Crystal; Symmetry; Case; Theory; Remark; Result
CoAgSi2; Pmc21; -; PBEsol; -; "unit cell dimension a 3.351 Å; b-axis length 6.092 Å; unit-cell parameter c 5.376 Å; ρ_calc 6.748 g/cc; average nearest-neighbor distance 2.320 Å; shortest Co–neighbor distance in the first coordination shell 2.250 Å"
Mn₆ZnSnC₂; P4/mmm; -; PBEsol; -; "density of states N(E) averaged over approximately EF ± 0.2 eV 0.778 states/eV per atom; near-EF spin polarization -36.72 %; largest on-site spin moment 1.667 Bohr magnetons"
NaLaTi2Se6; P4/mmm; -; MACE-MPA-0 (machine-learned potential); -; mean atomic volume 25.0 Å³/atom
SnSi3CGe3; Pm; +2% biaxial strain in the (001) plane; PBEsol; -; "density of states N(E) averaged over approximately EF ± 0.2 eV 0.159 states/eV per atom; E_strained − E_unstrained 7.193 meV per atom; mean biaxial stress (tension positive) 2.935 GPa"
Ga₇AlP₈; P3m1; -3% biaxial strain in the (0001) plane, other dimensions held; PBEsol; -; "directional harmonic mean hole mass ⟨1/mh*⟩⁻¹ 0.300 m_e; E_strained − E_unstrained 26.72 meV per atom; mean biaxial stress (tension positive) -7.359 GPa"
Na₂V₃Cl₈; R-3m; -; LDA; not the ground state; total magnetic moment per atom 0.69 μB per atom
GeSb₂Se₄; R3m; -; LDA; doubtful: the gap is so narrow that the bands may be inverted; effective mass of electrons 0.15 m_e
Pb₂Zr₂Ni₃O₈; I4/mmm; -; PBE; -; total magnetic moment per atom 0.08 μB per atom